When Fe₂S₃N in Pm, #6 is calculated with hybrid DFT (HSE06), the total magnetic moment per atom is 0.17 μ_B/atom.

We ran PBEsol+SOC on the Mn₂Ge (001) surface in I4/mmm, #139 (12.3 Å thick layer) and found that its total magnetic moment per atom is 1.05 μ_B/atom.

When RhMnSe4 in P2/m is calculated with DFT (LDA), the total magnetic moment per atom is 0.46 μ_B/atom.

When the V₂Au₃ (110) surface in P4/nmm, #129 (7.0 Å thick layer) is calculated with DFT-PBEsol (remark: not the ground state; doubtful: the cells may be in different spin or electronic states, so their differences needn't come from the stated change), the total magnetic moment per atom is 0.55 μ_B/atom.

We ran PBEsol+SOC on the (110) surface of MgVO3 in Cmcm (9.3 Å film) and found that its total magnetic moment per atom is 0.20 μ_B/atom.

We ran DFT (r2SCAN) on a (10-10) slab of GdPdSb (roughly 8 Å in thickness, outermost Pd sites occupied by Ni) and found that its total magnetic moment per atom is 2.34 μ_B/atom.

We ran OFR2 on Ba₃RuFe₂O₉ in P-3m1, #164 and found that its total magnetic moment per atom is 0.69 μ_B/atom.

We ran hybrid DFT (HSE06) on Co₄PdNi in Amm2, #38 and found that its total magnetic moment per atom is 1.50 μ_B/atom.

We ran DFT (LDA) on the ScCrAs₂ (11-20) surface in R-3m, #166 (7.5 Å thick layer) and found that its total magnetic moment per atom is 0.73 μ_B/atom.

We ran AM05 on CrRhAs in P-62m, #189 (remark: not the ground state) and found that its total magnetic moment per atom is 1.17 μ_B/atom.

We ran DFT-PBEsol on a (110) slab of Sn₃AsTe₂ (around 12 Å in thickness, indices relative to the ordered structure's axes, outermost Sn exchanged for Ti) and found that its total magnetic moment per atom is 0.21 μ_B/atom.

We ran DFT (r2SCAN) on FePd₃Au in C2/c, #15 and found that its total magnetic moment per atom is 0.81 μ_B/atom.

When a two-dimensional (2D) nanosheet of Hf₂ZrV₂Se₁₀ in C2/m, #12 (2-layer) is calculated with DFT (LDA), the total magnetic moment per atom is 0.15 μ_B/atom.

When the RuIr₂Co₂ (10-10) surface in P-3m1, #164 (9.2 Å thick layer) is calculated with DFT (LDA), the total magnetic moment per atom is 0.65 μ_B/atom.

We ran HISS on the K₂MnHgCl₆ (110) surface in P-1, #2 (14.4 Å thick layer) (remark: not the ground state) and found that its total magnetic moment per atom is 0.50 μ_B/atom.

We ran DFT (LDA) on the PuPt₂Si₂ (100) surface in P4/nmm, #129 (4.2 Å thick layer) (remark: not the ground state) and found that its total magnetic moment per atom is 1.09 μ_B/atom.

We ran PBEsol+U on NiSbO₂ in C222₁, #20 and found that its total magnetic moment per atom is 0.25 μ_B/atom.

When a (11-20) slab of TiAuAl (roughly 11 Å in thickness, outermost Al sites occupied by Ga) is calculated with DFT-PBEsol, the total magnetic moment per atom is 0.04 μ_B/atom.

When the Co₂PtNi₄ (010) surface in Imm2, #44 (5.2 Å thick layer) is calculated with AM05, the total magnetic moment per atom is 0.99 μ_B/atom.

When the (001) surface of MnPt3Cu in Cmcm (5.8 Å film) is calculated with DFT (r2SCAN) (remark: not the ground state), the total magnetic moment per atom is 0.96 μ_B/atom.

We ran hybrid DFT (HSE06) on the UCu₂Si₂ (100) surface in I4/mmm, #139 (3.9 Å thick layer) and found that its total magnetic moment per atom is 0.62 μ_B/atom.

When the V₅Mn₆Si (010) surface in Cmmm, #65 (6.0 Å thick layer) is calculated with DFT (r2SCAN) (remark: doubtful), the total magnetic moment per atom is 0.52 μ_B/atom.

When Cr₂Co₃Ni₃S₈ in F222, #22 is calculated with DFT-PBEsol, the total magnetic moment per atom is 0.21 μ_B/atom.

When the Co₂Pt₂Cu (010) surface in Imm2, #44 (3.6 Å thick layer) is calculated with hybrid DFT (HSE06), the total magnetic moment per atom is 1.02 μ_B/atom.

We ran DFT-PBEsol on the (10-10) surface of Mn2ZnC in P63/mmc (4.9 Å film) and found that its total magnetic moment per atom is 1.13 μ_B/atom.

When the Fe₄Pt₃Pd₂ (100) surface in C2/m, #12 (8.0 Å thick layer) is calculated with BEEF-vdW, the total magnetic moment per atom is 1.61 μ_B/atom.

When the KCrO₂ (11-20) surface in P6₃/mmc, #194 (6.1 Å thick layer) is calculated with HSEsol (remark: not the ground state), the total magnetic moment per atom is 0.75 μ_B/atom.

We ran DFT-PBEsol on the WCo₂Pt (100) surface in I-4m2, #119 (3.7 Å thick layer) and found that its total magnetic moment per atom is 0.44 μ_B/atom.

We ran PBEsol+U on the BaOsCoO₆ (11-20) surface in P312, #149 (7.6 Å thick layer) and found that its total magnetic moment per atom is 0.33 μ_B/atom.

When the Ru₃Co₂Cu (010) surface in Amm2, #38 (3.9 Å thick layer) is calculated with DFT (r2SCAN) (remark: doubtful), the total magnetic moment per atom is 0.92 μ_B/atom.

When La₃Mn₂Sb₃O₁₄ in R-3m, #166 is calculated with hybrid DFT (HSE06), the total magnetic moment per atom is 0.45 μ_B/atom.

We ran DFT (r2SCAN) on the PtPd₃Ni₄ (100) surface in I4/mmm, #139 (3.8 Å thick layer) and found that its total magnetic moment per atom is 0.68 μ_B/atom.